r2SCAN run on strontium pyroantimonate (110) surface [Fd-3m] finished: surface energy = 1.32 J m⁻²
r2SCAN run on Sn(PO4)(OH)·H2O [P-1] finished: E_f = -1.70 eV atom⁻¹
r2SCAN+rVV10 run on Zn23TiSe24 [P3m1] finished: E_f = -0.82 eV atom⁻¹
r2SCANh run on hafnium nickel tin half-Heusler, neutral vacant nickel site finished: net magnetic moment of the vacancy supercell relative to the pristine supercell = 0.00 μB